La2PdAl2 [C2/m] / HSE06 / density of states within about 0.4 eV of the Fermi level 0.624 states/eV per atom
Sc2SiO5 [I41/amd], neutral O vacancy (4-fold site), 32-atom cell / r²SCAN / mean outward shift of the defect site's first shell of neighbours 0.102 Å / largest shift of a host atom 0.106 Å
Ca2ZrSnP3N [Pm] / GAM / density of states within about 0.4 eV of the Fermi level 0.117 states/eV per atom / energy of mixing from Ca2ZrSnN4 and Ca2ZrSnP4 in the P2/m structure 26.78 meV/atom
Pd4MoW [P4/mmm, #123], Nb replacing W, 1 out of 9 / r²SCAN+SOC / density of states within about 0.4 eV of the Fermi level 0.715 states/eV per atom
C15 Cr2Ta, Mn replacing Ta, 1 out of 8 / PBEsol / density of states within about 0.4 eV of the Fermi level 0.957 states/eV per atom / spin polarisation near the Fermi level 5.91 % / net spin moment of the cell 4.037 μB / largest spin moment on one atom 2.927 μB
W2SeTe3 [Pm, #6], sheet, 2L / LDA / density of states within about 0.2 eV of the Fermi level 0.203 states/eV per atom
Al5Pd4Co [P4/mmm, #123], (110) slab, d_slab = 6.3 Å / r²SCAN (remark: doubtful) / surface energy 1.50 J/m2
Li2PtAl [F-43m], (110) surface, 8.5 Å film / HSE12s / work function 3.91 eV
Rh2BaF12 [P-1, #2], sheet, 1L / HISS / calculated band gap 3.14 eV
Hg4CdS2Se3 [Imm2, #44], (010) slab, d_slab = 8.5 Å / HSE06 / electron affinity 4.54 eV
Y2V2O7 [Fd-3m], Mo substituting for Y, 1 in 8 / r²SCAN / lattice constant a 9.949 Å / mean distance from the doped site to its 2 nearest neighbours 2.033 Å / change in volume per atom -1.393 %
BaLaAgS3 [P21/m] / HSE06 / shortest distance between two atoms 2.545 Å
Ni6Pt3FeMn2 [P4/mmm, #123] / PBEsol / lattice constant a 3.695 Å / lattice constant c 10.66 Å
InScN2 [Pmma, #51], As replacing N (next to 5 In and 1 Sc), 1 out of 16 / r²SCAN+rVV10 / calculated widest gap near the Fermi level 0.489 eV / calculated gap between filled and empty levels 0.489 eV
MnCo2Ge [Fm-3m], Li substituting for Mn, 1 in 8 / PBEsol+DMFT / largest lasting moment of a d shell in the paramagnet 3.377 μB / largest instantaneous moment of a d shell 3.564 μB
Ti4HfC2N3 [I4mm, #107], (110) slab, d_slab = 6.5 Å / r²SCAN / surface energy 1.56 J/m2
Ta7Nb7V7C12P2 [P1], middle pair / PBEsol (remark: doubtful: the reference from which the result counts may be unsound) / interaction energy of the pair (negative for attraction) -0.023 eV
Co2Ni3 [I4/mmm], (001) surface, 17.5 Å film / r²SCAN / density of states within about 0.2 eV of the Fermi level 0.861 states/eV per atom / spin polarisation near the Fermi level -64.92 % / largest spin moment on one atom 2.004 μB
KNa2P [Fm-3m], (110) surface, 5.1 Å film / r²SCAN / ionization energy 2.26 eV
BaBiS2F [P4/nmm], (100) surface, 6.3 Å film / PBEsol / ionization energy 4.32 eV
boron monoselenide [P-3m1, #164], sheet, 1L / rVV10 / mean electron effective mass 0.35 m_e
MoWSi2 [P4mm, #99], Mn replacing Mo, 1 out of 8 / MACE-MPA-0 (machine-learned potential) / substitution energy 0.24 eV
MnFe2Ni2 [P4/mmm] / MACE-MPA-0 (machine-learned potential) (remark: doubtful: it relaxed to a cell whose proportions differ from the given one's by over 8%; without LO-TO splitting) / highest zone-center phonon frequency 258 cm-1
gamma-trititanium pentoxide / GFN1-xTB (tight binding) / density of states within about 0.4 eV of the Fermi level 1.377 states/eV per atom
IrRu2Si3 [P4/mmm, #123] / r²SCAN / density of states within about 0.4 eV of the Fermi level 0.526 states/eV per atom
half-Heusler NiScSb [F-43m, #216], (110) slab, d_slab = 8.5 Å / PET-OMat-S (machine-learned potential) / surface energy 1.33 J/m2
Al4GaN5 [Immm, #71], (001) slab, d_slab = 7.2 Å / HISS (remark: doubtful: it includes the strain energy of another functional's geometry) / surface energy 3.74 J/m2
SnCs2BrI3 [Immm, #71], (100) slab, d_slab = 8.6 Å / HSE06 / calculated smallest direct gap 1.883 eV
Nb2Cr3Fe [R-3m], Sc substituting for Nb, 1 in 8 / SOGGA / density of states within about 0.4 eV of the Fermi level 1.208 states/eV per atom / spin polarisation near the Fermi level 10.54 % / net spin moment of the cell 6.64 μB / largest spin moment on one atom 1.429 μB
GaZn2Ti3 [Cmmm, #65], (100) slab, d_slab = 7.9 Å / PBEsol / calculated band gap 0.00 eV
CuNiCo2 [P3m1, #156] / PBEsol / lowest optical phonon at the zone centre (negative if imaginary) 95.33 cm⁻¹
Ti2V3Fe [R-3m], neutral Ti vacancy, 24-atom cell, from the pure elements / HSE06 (remark: doubtful: it includes the strain energy of another functional's geometry) / formation energy 5.23 eV